Simulation summary

intermetallic MnFe2Ni9 in P4/mmm, -0.8% biaxial strain in the (001) plane
functional: DFT (PBEsol)
volume per atom: 10.6 Å³ per atom